* trigonal Y2HgSe4 in P-3m1, #164, (02-21) face: r²SCAN+rVV10 valence band maximum below the vacuum level 5.7 eV
* triclinic MgMo6S8 in P-1, #2, (100) face: r2SCAN valence band maximum below the vacuum level 5.4 eV
* monoclinic BaCI in P2_1/c, #14, (100) face: rev-vdW-DF2 valence band maximum below the vacuum level 6.9 eV
* rhombohedral Tl2O in R-3m, #166, (0001) face: r²SCAN+rVV10 valence band maximum below the vacuum level 5.0 eV
* tetragonal CuKrBr in P4/nmm, #129, (001) face: r²SCAN+D4 valence band maximum below the vacuum level 5.3 eV
* Nd2O2Se in I4/mmm, (103) surface: r2SCAN (remark: 4f levels left out) valence band maximum below the vacuum level 4.2 eV
* La(CN)3 in Fm-3m, (100) surface: r²SCAN+rVV10 valence band maximum below the vacuum level 7.4 eV
* monoclinic Be(OH)2 in C2, #5, (001) face: r²SCAN+rVV10 valence band maximum below the vacuum level 6.8 eV
* BaCN2 in Pnnm, (010) surface: r²SCAN+rVV10 valence band maximum below the vacuum level 4.3 eV
* tetragonal LiHS in P4/nmm, #129, (001) face: r²SCAN+rVV10 valence band maximum below the vacuum level 5.4 eV
* rutile MgF2 in P4_2/mnm, #136, (110) face: r2SCAN valence band maximum below the vacuum level 9.3 eV
* wolframite-type GaTaO4 in P2/c, #13, (010) face: r2SCAN valence band maximum below the vacuum level 7.6 eV